Computed values

When unstrained CaCuO2 (P4/mmm) is measured, the band gap is 1.5 eV. PBEsol+DMFT gives CaCuO2 [Cmmm] ((010) biaxial strain, ε = +3%) a calculated band-gap energy of 1.51 eV. When MoTe2 (P63/mmc) is measured, the band gap is 1.04 eV (unstrained, layered flake in photodetector). TASK predicts that 2H-MoTe2 (+4.5% [11-20]/[0001] shear strain) has a calculated band-gap energy of 1.08 eV. evGW@r²SCAN predicts that AlInO3 [R3c] has a calculated band-gap energy of 4.93 eV. TASK predicts that NaCaPbNbO6 [F-43m] has a calculated band-gap energy of 3.02 eV. r2SCAN meta-GGA gives Ca4NiS6 [R-3c] a calculated band-gap energy of 0.51 eV. DFT (PBEsol) gives Ti3Te [Pm-3n] (-1% uniaxial strain along [001]) a calculated band-gap energy of 0.00 eV. HSE06+D3 gives CNH6F [R3m] a calculated band-gap energy of 8.00 eV. DFT (PBEsol) predicts that MgSn3N [Pm-3m] has a calculated band-gap energy of 0.00 eV. HSE06+D3(BJ) predicts that NbPt2SSe5 [P3m1] (at 3 GPa) has a calculated band-gap energy of 0.00 eV. r²SCAN+D3(BJ) gives C12H10CuN12 [P-1] ((001) biaxial strain, ε = +1.5%) a calculated band-gap energy of 1.82 eV. WC gives CoPd2Pt [Pmm2] a calculated band-gap energy of 0.00 eV. In the lab, unstrained VNi2Al (Heusler, Fm-3m) shows a band gap of 0 eV (a metal, no gap). MS-PBEl gives VNi2Al [P4/mmm] (-1% biaxial strain in the (001) plane) a calculated band-gap energy of 0.00 eV. In the lab, unstrained O2Zr (monoclinic, P21/c) shows a band gap of 5.83 eV (direct). HSE06 hybrid DFT gives monoclinic O2Zr [P21/c] (+6.75% [100]/[010] shear strain) a calculated band-gap energy of 5.28 eV. HSE06 hybrid DFT gives Br6CdOs [R-3] a calculated band-gap energy of 0.00 eV. r2SCAN meta-GGA gives BiO6SbSc2 [R3] a calculated band-gap energy of 3.56 eV. r2SCAN meta-GGA predicts that AlCo3Sc2 [P63/mmc] (lattice fixed to that of Sc2Co3In) has a calculated band-gap energy of 0.00 eV. DFT (PBEsol) predicts that La2Zn5Al3 [P-4m2] has a calculated band-gap energy of 0.00 eV. DFT (PBEsol) predicts that As2K2Pb [Ibam] has a calculated band-gap energy of 0.57 eV. HSE06 hybrid DFT gives Al3As4In4P3 [R3m] (at 1.5 GPa) a calculated band-gap energy of 1.36 eV. optB86b-vdW predicts that PtSeTa2Te5 [Cm] has a calculated band-gap energy of 0.00 eV. r²SCAN+D3(BJ) predicts that C13H10N4O5 [C2] (at 1.5 GPa) has a calculated band-gap energy of 1.92 eV. HSE06 hybrid DFT predicts that O3SnTa [C2] ((100) biaxial strain, ε = -0.8%) has a calculated band-gap energy of 0.18 eV. HSEsol predicts that Br2FeI2Li [C2] has a calculated band-gap energy of 2.60 eV. DFT-LDA predicts that L12 Fe3Ge (uniaxially strained by -1% along [001]) has a calculated band-gap energy of 0.00 eV.